Calculated properties

Σ19 (331)[1-10] symmetric tilt grain boundary in rock-salt TaC; r²SCAN (remark: not checked against measurements); E_GB: 1.992 J/m²; excess volume per unit interface area: 0.37 Å